Calculated properties

YScTa₂O₈ (space group No. 3)
functional: DFT (PBE)
remark: doubtful: it includes the strain energy of another functional's geometry
ΔH_mix relative to YTaO₄ (P2/c) and ScTaO₄ (P2/c): 22.36 meV/atom